{"formula": "SmPdAl", "sg": "Pnma", "xc": "r2SCAN meta-GGA", "bulk modulus [GPa]": 98}